Calculated properties

ZrNbSi2Sb2 in P4mm, No. 99 was studied in PET-OMAD-S (machine-learned potential), where its volume equals 18.8 Å³/atom. Within GGA-PBEsol, CsGeBiI6 in P-31m is found to have a volume of 45.6 Å³/atom.